r2SCAN with semicore states gives an O atom (bonded to 1 Ga and 3 Zn at 1.95 to 2.09 Å) in amorphous indium gallium zinc oxide with an atomic ratio of In:Ga:Zn = 1:3:6 (quenched sample no. 4, free of defects) (remark: such values missed their lab check; a learned potential made the glass) a ¹⁷O NMR quadrupolar coupling parameter C_Q of 4.59 MHz.
rev-vdW-DF2//r2SCAN+rVV10 predicts that the reaction Al* + 3 F* + Zn(C2H5)2(g) → Al vacancy + AlF2(C2H5)(g) + ZnF(C2H5)(g) at a top Al atom (originally bonded to 3 F and 3 O) on F-terminated α-Al2O3(0001) (10.2 F/nm²) (on a reconstructed surface, cell area 1.37 nm²) (remark: r2SCAN+rVV10 missed its lab check on which materials etch; the starting site has a lower form; the surface has many rebuilt forms, and lower ones may exist) has an overall reaction energy per atom removed of 4.52 eV.
harmonic transition-state theory on r2SCAN+rVV10//rev-vdW-DF2 gives the reaction Al(C2H5)Cl* → Al(C2H5)* + Cl* on Al/Ir-terminated IrAl(110) (remark: the same calculation in rev-vdW-DF2 missed its lab check on barriers) a log10 of the forward rate constant in s⁻¹ at 200 °C of 11.1, a log10 of the forward rate constant in s⁻¹ at 300 °C of 11.4, a log10 of the forward rate constant in s⁻¹ at 400 °C of 11.6 and a log10 of the reverse reaction rate per site in s⁻¹ at unit coverages and 300 °C of 11.5.
DFT (r2SCAN) gives an O atom (bonded to 1 In, 1 Ga and 1 Zn; 3.97 Å from the defect) at interstitial H (charge -1; as H on metal; nearest metals In at 1.8 Å, In at 2.0 Å, Ga at 2.7 Å, Zn at 2.7 Å and Zn at 3.0 Å) in InGaZnO4 with an amorphous structure (remark: such values missed their lab check; a learned potential made the glass; usually not the lowest form at this charge; includes a lasting rearrangement of the glass) a ¹⁷O NMR quadrupolar coupling parameter C_Q of 4.30 MHz and an EFG tensor asymmetry of 0.32.
rev-vdW-DF2//r2SCAN+rVV10 predicts that the reaction O-H* + HfCp(OMe)3 → O-Hf(C5H5)(OMe)2* + MeOH (HfCp(OMe)3 = (cyclopentadienyl)trimethoxohafnium) at a full inhibitor layer of acetic acid (bound by AcOH + OH* → C2H3O2* + H2O; 3.4 per nm²) on amorphous SiO2 surface with an OH density of 4.1 nm⁻² (1.45 nm² surface unit cell) (remark: not checked against measurements; one patch of a glass that a learned potential made; the slab has a lower form) has a TS energy relative to separated reactants of -0.13 eV, an activation barrier from the adsorbed state of 0.52 eV, a shift of the transition-state energy by the inhibitor, inhibited less uninhibited surface, each at its best site of 0.87 eV, an energy of the adsorbed products relative to the separated reactants of -0.26 eV and an E(separated products) − E(separated reactants) of -0.05 eV.
binary-encounter-Bethe (BEB) theory on Hartree-Fock orbitals with an ωB97M-V threshold gives gaseous PbI2 (name: lead diiodide) (remark: not checked against measurements; too low, as an outer core shell is left out) a σ_ion (total, electron impact, 10 eV) of 0.411 Å², a σ_ion (total, electron impact, 12 eV) of 2.45 Å², a σ_ion (total, electron impact, 15 eV) of 5.76 Å², a σ_ion (total, electron impact, 20 eV) of 9.66 Å², a σ_ion (total, electron impact, 30 eV) of 13.7 Å² and a σ_ion (total, electron impact, 50 eV) of 15.4 Å².
scalar-relativistic Hartree-Fock predicts that a free pair of neutral beryllium and chromium atoms (lowest electronic state found, relative to the separated-atom limit) (remark: not checked against measurements) has an interaction energy at a separation of 0.7 Å of 88.83 eV, an interaction energy at a separation of 0.8 Å of 53.89 eV, an interaction energy at a separation of 0.9 Å of 34.07 eV, an interaction energy at a separation of 1 Å of 23.07 eV, an interaction energy at a separation of 1.1 Å of 16.49 eV and an interaction energy at a separation of 1.2 Å of 11.96 eV.
DFT (LDA) gives CaTiO3 perovskite ((111) thin film at a biaxial misfit strain of 0%, Pnma symmetry) (remark: not checked against measurements) a calculated band gap of 2.38 eV.
rev-vdW-DF2//r2SCAN+rVV10 gives the reaction B2H6(g) → BH3* + BH3(g) (dissociative adsorption; one BH3 stays on the Si rest atom) at an adatom and the nearest rest atom (bare Si and bare Si) on clean adatom-covered Si(111)-(2×2) surface (surface cell area 1.54 nm²) (remark: not checked against measurements) a pre-reaction adsorption energy, negative when bound of -0.32 eV and an E(separated products) − E(separated reactants) of 0.51 eV.
ωB97M-V//PBE0-D3(BJ) predicts that gaseous NiCl2(NMe3) has a ground-state multiplicity of 3.
RPBE//r2SCAN+rVV10 predicts that the reaction N(surface) + 3 HF(g) → 3 F(surface) + NH3(g) on AlN(10-10), with one F on each top Al and one H on each top N, after replacing 4.3 N per nm² by 3 F each (0.93 nm² cell) (remark: not checked against measurements; a rebuilt layer, which a real surface needn't reach) has a mean differential reaction energy over the range from zero to this coverage of -2.12 eV and an avg. reaction energy, initial coverage 3.2 nm⁻², final coverage as stated of -2.17 eV.
DFT (r2SCAN) predicts that Co on Ru's site at the coherent twin boundary on (111) in Ru in Fm-3m has a μ(Co) at the nearest site to the fault plane of 1.63 μ_B and a local magnetic moment on Co in the bulk-like region away from the fault of 1.73 μ_B.
one-shot HSE06 on r2SCAN+rVV10 orbitals and geometries gives a free-standing (111) slab of polar orthorhombic (Pca21) HfO2 with 8 cation layers (c as the polar axis, lateral cell dimensions optimized, areas of the unrelaxed slab, no adsorbates) (remark: not checked against measurements; the k-mesh can miss a band edge) an ionization energy (IE) of the surface toward which the polarization points of 4.22 eV, an ionisation energy I of the surface with negative bound charge of 8.05 eV, an electron affinity (positive polarization face) of 1.73 eV, a depth of the conduction band minimum below the vacuum level of the negative polar face of 5.56 eV and a calculated band gap (counting any surface states) of 2.49 eV.
ωB97M-V//ωB97X-D3(BJ) gives gaseous BF2I (name: difluoroiodoborane) a vertical ionization energy of 10.35 eV and an adiabatic ionisation energy of 10.11 eV.
r2SCAN on r2SCAN+rVV10 geometries gives the reaction Si-C + HF → Si-F + H-C of one molecule with one Si-C bond in organosilicate glass (SiCOH) with 25% of its bridges as Si-CH2-Si (Si32C16O48H32 model) (scission of a representative 1.85 Å bond, with 2 O and 2 C around the attacked silicon and 2 H and 2 Si around the leaving carbon, whose other bonds lie 105°, 109° and 118° from it) (remark: not checked against measurements; the glass is a bond-switching model) a pre-reaction complex (PRC) formation energy from the free gas molecule and the empty glass host of -0.41 eV.
transition-state theory on HSE06-D3(BJ)//r2SCAN+rVV10 predicts that the reaction MoOF4 → MoOF3* + F* on amorphous MoO3 with 4.1 OH per nm² (a model of molybdenum's native oxide) (1.46 nm² cell, gas at 10 Pa) (remark: r2SCAN+rVV10 missed its lab check on sticking probabilities; from a constrained structure, not a true saddle; one patch of a glass that a learned potential made; the product can fall back, so it assumes a further step that takes 1 s; with estimated vibrations) has a log10 of the site-normalised net rate (s⁻¹) at 150 °C, parallel reactions not considered of -5.5, a log10 of the site-normalised net rate (s⁻¹) at 250 °C, parallel reactions not considered of -6.5, a log10 of the site-normalised net rate (s⁻¹) at 350 °C, parallel reactions not considered of -7.6 and a log10 of the site-normalised net rate (s⁻¹) at 450 °C, parallel reactions not considered of -8.3.
r2SCAN + a Boltzmann size-effect model predicts that MoAl5 in R-3c ((0001) surface orientation, in-plane transport direction orthogonal to [11-20], no grain boundaries, purely diffuse surface scattering) (remark: not checked against measurements; its bulk resistivity comes from a calculation that missed its lab check) has a line resistivity at 295 K (5 nm CD, aspect ratio 1) of 69.3 μΩ cm, a line resistivity at 295 K (10 nm CD, aspect ratio 1) of 44.6 μΩ cm and a line resistivity at 295 K (20 nm CD, aspect ratio 1) of 32.1 μΩ cm.
rev-vdW-DF2 predicts that dissociation of adsorbed AlBrCl into AlBr* and Cl* on Al-terminated Al3Ta(110) (remark: this method puts whole depositions too far uphill; the surface itself rearranges) has a ΔEr (each adsorbed species calculated separately) of 0.49 eV.
PBE0-D3(BJ)//ωB97X-D3(BJ) predicts that the product complex of the gas-phase ligand exchange Cu(acac)2 + AlH(CH3)2 → CuH(acac) + Al(acac)(CH3)2 (doublet; acac: acetylacetonate) (remark: not checked against measurements) has a H − H(separated reactants) at 298 K of -159.6 kJ/mol.
PBEsol on r2SCAN+rVV10 geometries gives a free-standing (100) slab of polar orthorhombic (Pca21) Hf0.5Zr0.5O2 with 6 cation layers (2 HCl adsorbed for every 26 Å² of each face, alternately stacked Hf and Zr planes, polar direction parallel to c) (remark: not checked against measurements; sensitive to the arrangement of H) a vacuum level difference between the polar faces (positive minus negative) of -0.22 eV.
PBEsol ΔSCF on HSE06 geometries predicts that an O atom (bonded to 1 Si at 1.61 Å and 2 Hf at 2.20 to 2.34 Å; 4.7 Å from the defect's centre; 0.2 Å into the monoclinic HfO2 from the interface) at an O vacancy with 2 La in place of 2 Hf beside it (charge -2; 1.0 Å into the monoclinic HfO2 from the interface) in a stack of monoclinic HfO2(001) slab supported on non-crystalline SiO2 (remark: atoms' shifts narrowly missed their lab check; one small model of the interface; includes a wider rearrangement of the stack) has a defect-induced shift in the O 1s binding energy of the same atom of -0.38 eV, an initial-state component of the O 1s CLS vs. the same atom in the defect-free cell of -0.39 eV and a final-state (screening) contribution to the O 1s binding energy shift relative to the same atom in the defect-free structure of 0.01 eV.
a collision-limit estimate on ωB97M(2)//PBE0-D3(BJ) with Lindemann falloff predicts that the gas-phase reaction Rh(Me-amd)(CO)2 → Rh(CO)2 + Me-amd (Me-amd: N,N'-dimethylacetamidinate) (remark: not checked against measurements; far from the other functionals) has a log k upper limit (base 10, k in s⁻¹) at 300 °C and 100 Pa N2 of -16.7.
PBEsol + non-self-consistent spin-orbit coupling on rescaled r2SCAN geometries predicts that a free-standing 0.61 nm diameter [110] nanowire of AlPt in P213 (14 atoms per unit cell, composition Al7Pt7, T = 300 K, transport along the wire axis) (remark: not checked against measurements; partly reconstructed from the ideal cut) has a ballistic Landauer conductance of 2.04 G₀, a ballistic conductance normalised to cross-sectional area of 0.540 ×10¹⁵ S/m², an area-normalized ballistic conductance relative to bulk of 2.71 and a σ/σ_bulk in the constant relaxation time approximation with τ = τ_bulk of 2.69.
ωB97M-V/SMD//B3LYP-D4 with no outer waters predicts that [Sn(C2H4NO2)(OH)3(H2O)] (solvent: water) (distorted octahedral, singlet, ligand bound by 1 amine N and 1 carboxyl O; ligand, in any protonation state: glycinate) has a Sn–O(carboxyl) Wiberg bond index of 0.41, a Sn–N(amine) Wiberg bond index of 0.39, a smallest Wiberg bond order among the Sn–OH bonds of 0.60, a maximum Sn–OH Wiberg bond index of 0.63 and a Sn–OH₂ bond order (Wiberg) of 0.25.
PBE0-D3(BJ)/SMD//B3LYP-D4 with no outer waters and a literature proton hydration energy predicts that the dissociation of aqueous [Mn(H2O)6]²⁺ into [Mn(OH)(H2O)5]⁺ and H⁺ (remark: the same calculation in ωB97M-V/SMD missed its lab check; the method's mean absolute error on like measurements is 4.1 log units) has a pKa (25 °C) of 11.0.
TASK on r2SCAN geometries gives GaAs (F-43m) with a substitutional tellurium concentration of 1.4×10²¹ cm⁻³ (6.25% of the arsenic sublattice) (neutral dopants on a regular lattice, r2SCAN cell of the dopant-free crystal, SOC off) (remark: not checked against measurements) a number of conduction electrons per impurity atom of 1.
DFT (r2SCAN) gives the 14 Ga atoms in amorphous indium gallium zinc oxide with an atomic ratio of In:Ga:Zn = 2:1:2 (quenched sample no. 4, free of defects) (remark: not checked against measurements; a learned potential made the glass) a width (standard deviation) of the distribution of initial-state 1s shifts over gallium atoms of 0.19 eV, a lowest initial-state Ga 1s BE shift relative to the site average of -0.34 eV and a highest initial-state Ga 1s core-level shift (CLS) with respect to the atoms' mean binding energy of 0.27 eV.
detailed balance with unit sticking on optB88-vdW//rev-vdW-DF2 predicts that C2H4 adsorbed on the Si-terminated (10-11) surface of hexagonal MoSi2 (remark: the same calculation in rev-vdW-DF2 missed its lab check on binding energies) has a lg(k_des/s⁻¹) at T = 200 °C of 2.9, a lg(k_des/s⁻¹) at T = 300 °C of 5.4 and a lg(k_des/s⁻¹) at T = 400 °C of 7.1.
HSE06 ΔSCF gives a Ge atom (bonded to 4 Ge at 2.44 to 2.49 Å; 1.9 Å into the Ge from the interface) in a stack of Ge(001)–SiO2 interface (remark: atoms' shifts narrowly missed their lab check; one small model of the interface) a Ge 2p core-electron binding energy shift (ΔCEBE), with the average inside the germanium set to zero of -0.02 eV.
hybrid DFT (HSE06) predicts that interstitial H near the SiO2/Si(111) interface (5.3 Å from interface 2 in a-SiO2, bonded to 1 O for q = +1 and to 1 Si for q = -1) (remark: one site in one model; this method missed its lab check) has a Hubbard U of the defect level, U_eff, with q = 0 as the middle charge state of -0.78 eV.
r2SCAN+rVV10 predicts that the band of the bend of GeH bonded to three Ge (24 modes per cell) on hydrogen-terminated germanium (110) with one hydrogen atom on every surface atom (1.4 nm² supercell) has a harmonic vibrational frequency (intensity-weighted average) of 560 cm⁻¹ and an ω_harm (D in place of H) of 400 cm⁻¹.
harmonic transition-state theory on optB88-vdW//rev-vdW-DF2 predicts that the reaction Al(N(CH3)2)2(CH3)* → Al(N(CH3)2)2* + CH3* on Al-terminated Al3Ti(110) (remark: the same calculation in rev-vdW-DF2 missed its lab check on barriers) has a log10 of the forward rate constant in s⁻¹ at 200 °C of 5.7, a log10 of the forward rate constant in s⁻¹ at 300 °C of 7.1, a log10 of the forward rate constant in s⁻¹ at 400 °C of 8.1, a log10 of the reverse reaction rate per site in s⁻¹ at unit coverages and 300 °C of 8.5 and a log10 of the reaction probability per gas-surface collision at 300 °C of 0.0.